Q: What does HSE06 give for a Se-for-Cl substitution in CdSnSCl2 (Cmcm) (1 of 12 replaced) (remark: doubtful: it includes the strain energy of another functional's geometry)?
A: The energy of substitution is 2.22 eV.

Q: What does HSE06 give for CsRbAu2 (Fm-3m)?
A: The calculated maximum bandgap in the neighbourhood of the Fermi energy is 0.967 eV and the calculated highest occupied to lowest unoccupied eigenvalue gap is 0.967 eV.